Calculated properties

Compound; Symmetry; Functional; Result
monoclinic Ba3CaLa2Cu6O13; Cm, no. 8; r2SCAN shifted to the HSE06 gap; "refractive index extrapolated to infinite wavelength 2.33; high-frequency dielectric constant 5.44; refractive index at 589 nm 2.56; long-wavelength birefringence 0.404; Δn at 589 nm 0.581; direct absorption onset at α = 1 μm⁻¹ 2.63 eV"
tetragonal Sr2Cu3AuGa4; P-4m2, no. 115; r²SCAN; "electric field gradient (EFG) Vzz at strontium nuclei 0.83 ×10²¹ V/m²; ηQ(Sr) 0.04; absolute value of eQV_zz/h at the strontium nucleus 6.08 MHz; Sr NQR frequency ν_NQR (highest line) 1.01 MHz"